compound, symmetry, method, calculated energy gap [eV]
Cs3BiS3, P213, r2SCAN, 2.75